With r2SCAN+rVV10, we obtain for HfSe3(100) (space group P21/m) (Se-terminated, with Se and Hf beneath, from the bulk band edges) an EA of 4.7 eV. Calculations on La3AlCrS7(001) (space group P21) (S-terminated, with S and La beneath, from the bulk band edges) with HSE06 hybrid DFT yield an EA of 3.3 eV. With r2SCAN meta-GGA, we obtain for K2NiF4-type Ca2SiO4(101) (terminated by half a layer of Ca, with O beneath, from the bulk band edges) an EA of -1.5 eV. Calculations on Pr(SO4)Cl(010) (space group P21/c) (terminated by O (out of SO2), with Cl, SO (out of SO2), O, O, Pr, Pr, O, O and SO2 beneath, from the bulk band edges) with r2SCAN meta-GGA (remark: 4f levels left out) yield an EA of 3.5 eV. With r2SCAN+U, we obtain for the (11-1) surface of KMo2O2(PO4)(P2O7) (space group C2/c) (ending in half a plane of K over O, from the bulk band edges) an EA of 3.1 eV. With HSE06 hybrid DFT, we obtain for BiScS3(001) (space group P21/m) (S-terminated, with Bi beneath, from the bulk band edges) an EA of 4.4 eV. Calculations on K3Mo2Br9(10-11) (space group P63/m) (Br-terminated, with K beneath, from the bulk band edges) with r2SCAN+U+rVV10 yield an EA of 3.2 eV. With HSE06 hybrid DFT, we obtain for ordered Hf0.75Ti0.25O2(-112) (space group P-1) (terminated by 2 O, with 3 O beneath, from the bulk band edges) an EA of 3.3 eV. With HSE06 hybrid DFT, we obtain for the (21-30) surface of LaPO4 (space group P6222) (ending in O (out of LaPO6) over O, LaP (out of La2P2O2), O, 3 O (out of LaPO6), O, O, La2P2O (out of La2P2O2) and O, from the bulk band edges) an EA of 1.4 eV. Calculations on the (1110) surface of CdZn4Se5 (space group I-4m2) (ending in CdZn4Se5 over CdZn4Se5, from the bulk band edges) with r2SCAN meta-GGA yield an EA of 4.3 eV. Calculations on the (110) surface of InS (space group Pnnm) (ending in S over S and In, from the bulk band edges) with r2SCAN meta-GGA yield an EA of 4.2 eV. Calculations on Ruddlesden–Popper Na2Gd2Ti3O10(001) (Na-terminated, with O beneath, from the bulk band edges) with r2SCAN meta-GGA yield an EA of 2.4 eV.